DFT results

K2Au2ThTe4 (#12) | r²SCAN+rVV10 | mean net atomic charge of K from Bader analysis 0.80 e | mean net atomic charge of Au from Bader analysis -0.39 e | mean net atomic charge of Th from Bader analysis 2.05 e | mean net atomic charge of Te from Bader analysis -0.72 e